Task: estimate the r2SCAN+rVV10 result for the short-circuited TiN(111)/wz-AlN(0001)/TiN(111) heterostructure with each electrode terminated by its Ti plane (8 cation planes thick, rock-salt TiN strained to fit the film, abrupt single-domain model, with 2/3 N added for each outermost cation at its top interface, polarized away from the top interface, at the interface that the polarization points away from) (remark: not checked against measurements; an electrode reconstructed).
Answer: interplanar distance from the film's interfacial cation layer to the nearest electrode plane 3.66 Å, rumpling of the electrode's first atomic plane 2.68 Å, σ$_{Bader}$ (electrode half next to the interface) 15.39 e/nm², avg. Bader charge, outermost film N -1.88 e and largest outward offset of the film's N from its terminal cation layer 3.35 Å

Task: estimate the r2SCAN+rVV10 result for (001)-oriented polar orthorhombic ZrO$_2$ (space group Pca2_1) between short-circuited (110)-oriented tungsten electrodes (8 cation planes thick, bcc W strained to fit the film, abrupt single-domain model, polarization counted from cubic fluorite, with 1/2 N added for each outermost cation at its top interface, polarized toward the top interface, at the interface that the polarization points away from) (remark: not checked against measurements).
Answer: interplanar distance from the film's interfacial cation layer to the nearest electrode plane 2.78 Å, rumpling of the electrode's first atomic plane 0.26 Å, σ$_{Bader}$ (electrode half next to the interface) 3.07 e/nm², avg. Bader charge, outermost film O -1.26 e and largest outward offset of the film's O from its terminal cation layer 1.39 Å

Q: What does r2SCAN+rVV10 give for a shorted capacitor of polar (Pca21) Hf0.5Zr0.5O2 (001) between Mo(110) electrodes (8 cation planes thick, ordered alloy, bcc Mo strained to fit the film, abrupt single-domain model, polarization counted from cubic fluorite, with Zr in place of all the outermost cations at its top interface, polarized toward the top interface, at the interface that the polarization points away from) (remark: not checked against measurements)?
A: The interplanar distance from the film's interfacial cation layer to the nearest electrode plane is 2.81 Å, the rumpling of the electrode's first atomic plane is 0.27 Å, the σ$_{Bader}$ (electrode half next to the interface) is 3.18 e/nm², the avg. Bader charge, outermost film O is -1.24 e and the largest outward offset of the film's O from its terminal cation layer is 1.49 Å.

Q: What does r2SCAN+rVV10 give for (001)-oriented polar orthorhombic HfO$_2$ (space group Pca2_1) between short-circuited (110)-oriented tungsten electrodes (8 cation planes thick, bcc W strained to fit the film, abrupt single-domain model, polarization counted from cubic fluorite, with 1/2 O removed and 1/2 N added for each outermost cation at its top interface, polarized away from the top interface, at the interface that the polarization points away from) (remark: not checked against measurements)?
A: The interplanar distance from the film's interfacial cation layer to the nearest electrode plane is 2.84 Å, the rumpling of the electrode's first atomic plane is 0.29 Å, the σ$_{Bader}$ (electrode half next to the interface) is 4.22 e/nm², the avg. Bader charge, outermost film N is -1.49 e, the avg. Bader charge, outermost film O is -1.24 e and the largest outward offset of the film's N from its terminal cation layer is 1.57 Å.